Computed values

Q: What does vdW-DF-C09 give for Ag5Ca2Zn5 in Pmmm?
A: The density of states N(E) averaged over approximately EF ± 0.4 eV is 0.420 states/eV per atom.

Task: estimate the r2SCAN result for a neutral Mo-on-Ta antisite (site 4 of 5) in Ta7Mo in Pmmm (32-atom cell).
Answer: density of states N(E) averaged over approximately EF ± 0.4 eV 1.083 states/eV per atom

Task: estimate the PET-OMat-S (machine-learned potential) result for Al8Co3Cu2 in Cmmm.
Answer: incompressibility 113 GPa

Task: estimate the r2SCAN+D3(BJ) result for CaOBr in C2/m.
Answer: E_form -2.34 eV atom⁻¹

Q: What does LDA give for BaIrO4PtS2 in C2 (remark: doubtful: it includes the strain energy of another functional's geometry)?
A: The E_form is -1.25 eV atom⁻¹.

Task: estimate the optB86b-vdW result for a two-dimensional (2D) nanosheet of O3Sn2Zn in Pmmn (1 layer).
Answer: calculated energy gap 2.67 eV

Task: estimate the r2SCAN result for a substitutional In impurity at the Au site in AuBaGeZn2 in I4mm (1 in 5).
Answer: lattice parameter a 4.457 Å, cell length c 11.26 Å, average bond length at the dopant site (5 nearest neighbors) 2.774 Å and atomic volume change ΔΩ/Ω0 1.598 %

Task: estimate the HSE06 result for Nb substituting for Zr in Y3Zr3TaN8 in R-3m (1 in 12) (remark: doubtful).
Answer: ΔE_sub 1.42 eV

Q: What does WC give for a neutral Te vacancy (site 5 of 5) in La4SbTe7 in P-4m2 (24-atom cell)?
A: The density of states N(E) averaged over approximately EF ± 0.4 eV is 0.326 states/eV per atom.

Task: estimate the PBEsol result for As2CaFeRh in F222.
Answer: atomic volume 16.9 Å³ per atom

Task: estimate the optPBE-vdW result for the (010) surface of Zr5NbC6 in C2/m (9.8 Å film) (remark: doubtful: it includes the strain energy of another functional's geometry).
Answer: γ_surf 3.29 J/m2

Task: estimate the revTPSS result for Cs2SrSnGeSe4 in Cm.
Answer: electron effective mass m* 0.41 m₀

Q: What does r2SCAN give for Cd2HgO3 in Imm2?
A: The lattice parameter a is 3.618 Å, the unit-cell parameter b is 10.88 Å, the cell length c is 5.112 Å, the density is 7.813 g cm⁻³, the mean NN distance is 2.202 Å and the min. internuclear distance is 2.188 Å.

Q: What does PBEsol give for an InNi2Np2(100) slab in P4/mbm (3.5 Å film) (remark: not the ground state)?
A: The E_vac − EF is 2.93 eV.

Task: estimate the r2SCAN+D3(BJ)-ATM result for Ti2ZnGa3 in P2/m.
Answer: density of states N(E) averaged over approximately EF ± 0.4 eV 0.404 states/eV per atom

Q: What does PBEsol give for a substitutional Ti impurity at the Bi site in Bi2MoO6 in P42/mnm (1 in 8) (remark: doubtful: the moment doesn't fit the electron count, so bands are partly filled on this k-mesh)?
A: The net spin magnetisation per cell is 0.786 μ_B and the max. atomic spin moment ms is 0.186 μ_B.